DFT results

LuO6Pb2Sb (R3, rhombohedral) / r2SCAN / formation energy from the elements -2.06 eV per atom
I2InNa (R-3m, rhombohedral) / r2SCAN+rVV10 / formation energy from the elements -0.95 eV per atom
CsCl-type LaHg (Pm-3m) / r2SCAN / magnetization M 0.19 μB/atom
Ca3LaPd4 (Im-3m, cubic) / r2SCAN / density 6.38 g cm⁻³ / formation energy ΔEcp relative to the most competing phases 16 meV/atom / cohesive energy of the solid 4.04 eV per atom / total density of states (TDOS) at EF 0.30 per eV per atom
Te2Y (P4/nmm, tetragonal) / r2SCAN, for the best-conducting or the mean polarisation / lowest plasmon energy for the most conductive or the average polarisation 16.32 eV
Au4HgNa (F-43m, cubic) / r2SCAN / density 13.97 g cm⁻³ / cohesive energy of the solid 2.76 eV per atom / total density of states (TDOS) at EF 0.203 per eV per atom
GaZr3 (P63/mmc, hexagonal) / r2SCAN / mean atomic volume 20.7 Å^3/atom
Ag7O4PTe2 (R3, rhombohedral) / HSE06 / calculated Eg (direct) 1.77 eV / calculated band gap including spin-orbit coupling 1.48 eV / density 5.79 g cm⁻³ / formation energy ΔEcp relative to the most competing phases 106 meV/atom
Cs2AuSbCl6 (Fm-3m) / r2SCAN+rVV10 / mean atomic volume 29.8 Å^3/atom
NaO2Sb (C2/c, monoclinic) / r2SCAN+rVV10 with independent particles and HSE06's gap, at 589 nm / birefringence Δn at 589 nm for a photon energy below the direct gap 0.285 / n at 589 nm (for ħω < direct Eg) 2.19
BaGa2Te4 (Cccm, orthorhombic) / r2SCAN+rVV10 / lowest optical phonon frequency ω_opt(Γ) 29 cm^-1 / maximum zone-center phonon frequency with LO-TO splitting 237 cm^-1
BaH4Pt (I4/mcm, tetragonal) / r2SCAN+rVV10 / formation energy from the elements -0.53 eV per atom